When Mo<sub>2</sub>W<sub>5</sub>Ta [I4/mmm] is calculated with HSE06, the density of states N(E) averaged over approximately E<sub>F</sub> ± 0.2 eV is 0.337 states/eV per atom.
We ran LDA (VWN) on TiTaCu2 [Pmmm] (on the lattice of TiTaAl2) and found that its density of states N(E) averaged over approximately E<sub>F</sub> ± 0.2 eV is 1.091 states/eV per atom and its average band velocity magnitude at E<sub>F</sub> is 3.670 10⁵ m/s.
When MgCa<sub>5</sub> [P-62m] is calculated with GGA-PBEsol (remark: doubtful: the average over energy may be far from the value at the Fermi level itself, and can even change the other way), the density of states N(E) averaged over approximately E<sub>F</sub> ± 0.2 eV is 1.008 states/eV per atom.
When white tin (Sn) (+1.6% isotropic strain within the (100) plane) is calculated with HSE06, the density of states N(E) averaged over approximately E<sub>F</sub> ± 0.2 eV is 0.418 states/eV per atom, the average band velocity magnitude at E<sub>F</sub> is 14.10 10⁵ m/s, the energy difference ΔE with respect to the unstrained lattice is 1.789 meV per atom and the half-trace of the in-plane stress tensor (compression negative) is 0.629 GPa.
We ran LDA on TiNb2CN2 [I4/mmm] and found that its density of states N(E) averaged over approximately E<sub>F</sub> ± 0.2 eV is 0.352 states/eV per atom.
When Zn<sub>2</sub>AgZr<sub>3</sub> [P4/mmm] (+1.6% isotropic strain within the (001) plane) is calculated with r²SCAN, the density of states N(E) averaged over approximately E<sub>F</sub> ± 0.2 eV is 0.680 states/eV per atom, the energy difference ΔE with respect to the unstrained lattice is 2.338 meV per atom and the half-trace of the in-plane stress tensor (compression negative) is 1.210 GPa.
When MoZrSe<sub>3</sub>Te [P3m1] (+0.5% isotropic strain within the (0001) plane) is calculated with r²SCAN+rVV10, the density of states N(E) averaged over approximately E<sub>F</sub> ± 0.2 eV is 0.320 states/eV per atom, the energy difference ΔE with respect to the unstrained lattice is 0.345 meV per atom and the half-trace of the in-plane stress tensor (compression negative) is 0.495 GPa.
We ran r²SCAN on Y2Sc2Se3S [Pm] (-3% biaxial strain in the (001) plane, other dimensions held) and found that its density of states N(E) averaged over approximately E<sub>F</sub> ± 0.2 eV is 0.233 states/eV per atom, its energy difference ΔE with respect to the unstrained lattice is 25.34 meV per atom and its half-trace of the in-plane stress tensor (compression negative) is -6.675 GPa.